Relaxed structures from a DFT study of Co(CH2CHCH2)(CO)3 adsorbed on Co/Si-terminated CoSi(100) precovered with 5.1 I per nm²

They can include metastable forms and reference structures, such as a clean host or a free molecule. Learned potentials proposed many of the starting structures, and made any amorphous part.

A slab (C6Co65H5I8O3Si64), relaxed in rev-vdW-DF2 with the first 64 atoms held:
151
Lattice="12.4992 0 0 0 12.4992 0 0 0 30" pbc="T T F"
Co 0 2.219 6
Co 6.25 2.219 6
Co 3.125 5.344 6
Co 9.374 5.344 6
Co 0 8.469 6
Co 6.25 8.469 6
Co 3.125 11.594 6
Co 9.374 11.594 6
Si 0.983 0 6.055
Si 7.232 0 6.055
Si 4.107 3.125 6.055
Si 10.357 3.125 6.055
Si 0.983 6.25 6.055
Si 7.232 6.25 6.055
Si 4.107 9.374 6.055
Si 10.357 9.374 6.055
Si 4.687 0.58 6.874
Si 10.937 0.58 6.874
Co 2.468 1.562 6.929
Co 8.718 1.562 6.929
Si 1.562 3.704 6.874
Si 7.812 3.704 6.874
Co 5.593 4.687 6.929
Co 11.842 4.687 6.929
Si 4.687 6.829 6.874
Si 10.937 6.829 6.874
Co 2.468 7.812 6.929
Co 8.718 7.812 6.929
Si 1.562 9.954 6.874
Si 7.812 9.954 6.874
Co 5.593 10.937 6.929
Co 11.842 10.937 6.929
Co 4.687 2.468 8.21
Co 10.937 2.468 8.21
Co 1.562 5.593 8.21
Co 7.812 5.593 8.21
Co 4.687 8.718 8.21
Co 10.937 8.718 8.21
Co 1.562 11.842 8.21
Co 7.812 11.842 8.21
Si 0.58 1.562 8.264
Si 6.829 1.562 8.264
Si 3.704 4.687 8.264
Si 9.954 4.687 8.264
Si 0.58 7.812 8.264
Si 6.829 7.812 8.264
Si 3.704 10.937 8.264
Si 9.954 10.937 8.264
Co 5.344 0 9.139
Co 11.594 0 9.139
Si 3.125 0.983 9.084
Si 9.374 0.983 9.084
Co 2.219 3.125 9.139
Co 8.469 3.125 9.139
Si 0 4.107 9.084
Si 6.25 4.107 9.084
Co 5.344 6.25 9.139
Co 11.594 6.25 9.139
Si 3.125 7.232 9.084
Si 9.374 7.232 9.084
Co 2.219 9.374 9.139
Co 8.469 9.374 9.139
Si 0 10.357 9.084
Si 6.25 10.357 9.084
Co 0.016 2.219 10.416
Co 6.264 2.219 10.416
Co 3.14 5.344 10.416
Co 9.391 5.345 10.416
Co 0.015 8.469 10.417
Co 6.265 8.469 10.416
Co 3.14 11.594 10.417
Co 9.39 11.593 10.416
Si 4.112 3.117 10.485
Si 10.362 3.117 10.485
Si 0.987 6.242 10.486
Si 7.238 6.242 10.484
Si 4.112 9.367 10.485
Si 10.362 9.366 10.486
Si 0.988 12.491 10.486
Si 7.237 12.491 10.484
Si 4.7 0.555 11.323
Si 10.951 0.555 11.322
Co 2.485 1.534 11.332
Co 8.735 1.532 11.33
Si 1.576 3.679 11.323
Si 7.825 3.68 11.32
Co 5.609 4.659 11.329
Co 11.86 4.658 11.333
Si 4.7 6.805 11.321
Si 10.95 6.805 11.323
Co 2.485 7.783 11.332
Co 8.735 7.783 11.332
Si 1.575 9.929 11.323
Si 7.825 9.929 11.322
Co 5.609 10.908 11.331
Co 11.86 10.908 11.332
Co 4.726 2.488 12.587
Co 10.975 2.488 12.585
Co 1.6 5.612 12.587
Co 7.851 5.613 12.585
Co 4.725 8.737 12.586
Co 10.975 8.737 12.588
Co 1.601 11.863 12.588
Co 7.85 11.861 12.585
Si 0.567 1.518 12.793
Si 6.816 1.516 12.791
Si 3.691 4.642 12.792
Si 9.941 4.643 12.79
Si 0.566 7.767 12.793
Si 6.816 7.766 12.79
Si 3.691 10.891 12.791
Si 9.941 10.891 12.792
Si 3.244 0.918 13.539
Si 9.494 0.916 13.534
Co 2.209 3.017 13.469
Co 8.455 3.022 13.46
Si 0.12 4.042 13.544
Si 6.368 4.043 13.531
Co 5.333 6.141 13.464
Co 11.582 6.144 13.467
Si 3.243 7.166 13.539
Si 9.493 7.167 13.542
Co 2.207 9.268 13.467
Co 8.455 9.268 13.468
Si 0.119 10.293 13.544
Si 6.368 10.291 13.537
Co 5.332 12.392 13.467
Co 11.583 12.393 13.464
I 2.508 2.121 15.88
I 8.746 2.093 15.857
I 11.845 5.207 15.87
I 5.628 5.274 15.877
I 2.488 8.345 15.871
I 8.734 8.339 15.87
I 5.601 11.475 15.877
I 11.857 11.483 15.872
H 6.017 2.206 17.532
C 5.856 2.133 18.611
O 8.509 5.184 18.599
H 6.704 0.147 18.811
H 5.264 4.208 18.877
C 8.085 4.196 19.018
C 6.256 0.991 19.338
O 9.829 1.051 19.328
C 5.457 3.258 19.376
C 8.892 1.713 19.457
Co 7.452 2.694 19.709
H 5.784 0.755 20.293
H 4.925 3.11 20.317
C 7.367 2.863 21.496
O 7.357 3.016 22.638
